DFT results

r2SCAN gives ThAg2P2 [P-3m1] (at 600 K) a median free path (heat carriers) of 11 nm, a median speed (heat carriers) of 2.0 km/s and a median lifetime (heat carriers) of 5.1 ps.
r2SCAN gives hexagonal KCuSe [#194] (for T = 300 K) a median speed (heat carriers along the best direction) of 2.1 km/s and a median lifetime (heat carriers along the best direction) of 8.1 ps.